G0W0 with spin-orbit coupling run on Mg15Ti16RuO48 (R3, rhombohedral) finished: calculated E_gap = 2.2 eV
r2SCAN+rVV10 run on KGaGeSe4 (I-4, tetragonal) finished: calculated E_gap = 2.2 eV; vs expt.: KGaGeSe4 (monoclinic): band gap = 2.32 eV
HSE run on La2Se2S (Pnma, orthorhombic) finished: calculated E_gap = 1.4 eV
HSE run on NiSnF6 (R-3, rhombohedral) finished: calculated E_gap = 5.4 eV
HSE run on NaZn6Al17Te32 (P-4, tetragonal) finished: calculated E_gap = 2.4 eV
r²SCAN run on Sm3Si2B12 (Cmmm, orthorhombic) (remark: 4f levels left out) finished: calculated E_gap = 0.0 eV
r²SCAN run on Er4Mg3Si2 (Cmmm, orthorhombic) (remark: 4f levels left out) finished: calculated E_gap = 0.0 eV
r²SCAN run on vaterite-type YBO3 (C2/c) finished: calculated E_gap = 6.0 eV